Simulation summary

Task: estimate the DFT (r2SCAN) result for HCrO2 [Cmcm, no. 63].
Answer: largest on-site spin moment 2.903 Bohr magnetons